Calculated properties

compound & space group & experiment & functional & result \\
\hline
rhombohedral Ga8PAs5Sb2 & R3m & - & PET-OMAD-S+D3(BJ) (machine-learned potential) & Hill shear modulus 35.86 GPa; Hill-averaged Young's modulus 91.14 GPa; elastic tensor component C11 119.6 GPa; elastic tensor component C12 41.53 GPa; elastic tensor component C13 35.08 GPa; elastic tensor component C33 134.3 GPa \\
orthorhombic In3AlPSb3 & Amm2 & - & PBEsol & Hill shear modulus 24.25 GPa; Hill-averaged Young's modulus 62.60 GPa; Hill-averaged Poisson ratio 0.291; Vickers hardness HV from an empirical formula 3.661 GPa; polycrystalline longitudinal sound velocity 3.984 km/s; transverse sound velocity vt of the polycrystalline aggregate 2.164 km/s \\
rhombohedral CdZn3Se3Te & R3m & - & SevenNet-l3i5 (machine-learned potential) & Hill shear modulus 18.86 GPa; Hill-averaged Young's modulus 50.38 GPa; elastic tensor component C11 83.36 GPa; elastic tensor component C12 39.79 GPa; elastic tensor component C13 32.79 GPa; elastic tensor component C33 82.64 GPa \\
rock-salt KBr & - & shear modulus = 7.2 GPa (rocksalt), Young's modulus = 26.9 GPa (cubic, single crystal), C11 = 34.68 GPa (cubic, single crystal, 298 K), C12 = 5.8 GPa (adiabatic), C44 = 5.1 GPa (rock-salt, single crystal, 293 K), Poisson's ratio = 0.276 (rock salt, single crystal, 300 K, Hill average of single-crystal constants, ultrasonic pulse) & PET-OMAD-S (machine-learned potential) & Hill shear modulus 7.84 GPa; Hill-averaged Young's modulus 20.02 GPa; elastic tensor component C11 34.96 GPa; elastic tensor component C12 4.85 GPa; elastic tensor component C44 4.91 GPa; Hill-averaged Poisson ratio 0.276 \\
orthorhombic Zn2Cd2SSeTe2 & Fmm2 & - & MACE-MPA-0 (machine-learned potential) & Hill shear modulus 17.32 GPa; Hill-averaged Young's modulus 46.02 GPa; highest Γ-point phonon frequency of the simulation cell 243.5 cm-1; enthalpy of mixing ΔH_mix from the I-42m end members Cd4SSeTe2 and Zn4SSeTe2 9.657 meV/atom; Hill-averaged Poisson ratio 0.328; polycrystalline longitudinal sound velocity 3.609 km/s \\
orthorhombic SnPb3STe3 & Pmm2 & - & r2SCAN & Hill shear modulus 16.30 GPa; Hill-averaged Young's modulus 41.95 GPa; Hill-averaged Poisson ratio 0.287; polycrystalline longitudinal sound velocity 2.745 km/s; transverse sound velocity vt of the polycrystalline aggregate 1.500 km/s \\
monoclinic Rb2NaInI2Cl2 & P2/m & - & PET-MAD-S 1.6 (machine-learned potential) & Hill shear modulus 6.79 GPa; Hill-averaged Young's modulus 17.59 GPa; highest Γ-point phonon frequency of the simulation cell 167.8 cm-1; Hill-averaged Poisson ratio 0.295; polycrystalline longitudinal sound velocity 2.603 km/s; transverse sound velocity vt of the polycrystalline aggregate 1.405 km/s \\
hexagonal Ag3Al5 & P-6m2 & - & PBEsol & Hill shear modulus 37.55 GPa; Hill-averaged Young's modulus 99.73 GPa; elastic tensor component C11 165.1 GPa; elastic tensor component C12 61.57 GPa; elastic tensor component C13 65.96 GPa; elastic tensor component C33 152.1 GPa \\
cubic YAg4Ga & F-43m & - & SevenNet-l3i5 (machine-learned potential) & Hill shear modulus 19.33 GPa; Hill-averaged Young's modulus 53.67 GPa; elastic tensor component C11 99.42 GPa; elastic tensor component C12 70.59 GPa; elastic tensor component C44 23.52 GPa; Hill-averaged Poisson ratio 0.389 \\
BaK2HfSe3S & P1 & - & MACE-MPA-0 (machine-learned potential) & Hill shear modulus 8.74 GPa; Hill-averaged Young's modulus 22.90 GPa; Hill-averaged Poisson ratio 0.311; polycrystalline longitudinal sound velocity 2.804 km/s; transverse sound velocity vt of the polycrystalline aggregate 1.469 km/s; θD from the mean sound velocity 151.0 K \\
orthorhombic Ba2AlSi & Amm2 & - & SevenNet-0 (machine-learned potential) & Hill shear modulus 8.74 GPa; Hill-averaged Young's modulus 23.20 GPa; Hill-averaged Poisson ratio 0.328; polycrystalline longitudinal sound velocity 2.943 km/s; transverse sound velocity vt of the polycrystalline aggregate 1.489 km/s; θD from the mean sound velocity 152.3 K \\
trigonal Lu3Ag2Al & P-3m1 & - & PET-OMAD-S (machine-learned potential) & Hill shear modulus 30.57 GPa; Hill-averaged Young's modulus 80.95 GPa; elastic tensor component C11 125.1 GPa; elastic tensor component C12 59.66 GPa; elastic tensor component C13 46.17 GPa; elastic tensor component C33 136.3 GPa \\